First-principles data

a Ge dangling bond (backed by two Si and one Ge) near the interface of SiO2 on relaxed Si0.5Ge0.5(001) (0.9 Å into the Si0.5Ge0.5 from interface 1, total charge +1, reaction: Ge-H + H in a bond of the channel → bare Ge + H2) was studied in DFT-HSE06 (remark: one path at one site in one model; this method missed its lab check), where its E(initial) − E(neutral DB) − E(H2, gas) − E(hole at Si0.5Ge0.5 VBM) equals -0.37 eV, its E(TS) − E(neutral DB) − E(H2, gas) − E(hole at Si0.5Ge0.5 VBM) equals 0.72 eV and its energy of the final configuration relative to an isolated uncharged dangling bond, H2 in vacuum and a hole at the valence-band maximum of Si0.5Ge0.5 equals 0.33 eV.